First-principles data

transition-state theory on r2SCAN+rVV10 predicts that the reaction O-H* + HfCl4 → O-HfCl3* + HCl at a full inhibitor layer of hexafluoroacetylacetone (enol) (bound by Hhfac + OH* → C5HO2F6* + H2O; 2.5 per nm²), less one molecule per cell, on amorphous HfO<sub>2</sub> film surface with an areal OH density of 6.7/nm² (1.19 nm² cell, gas at 10 Pa) (remark: not checked against measurements; one patch of a glass that a learned potential made; the reference layer relaxed to a lower form; with estimated vibrations) has an activation energy for reaction out of the adsorbed state from the Arrhenius equation at 250 °C of 0.77 eV, a log10(ν / s⁻¹) of the reaction out of the adsorbed state at 250 °C of 13.1, a log10 of the rate constant from the adsorbed state in s⁻¹ at 250 °C of 5.7, a log10 of the reverse rate constant in s⁻¹ at 250 °C of 10.3, an Arrhenius activation energy for desorption of the gaseous product at 250 °C of 0.51 eV and a log10 of the prefactor of desorption of the gaseous product in s⁻¹ at 250 °C of 14.2.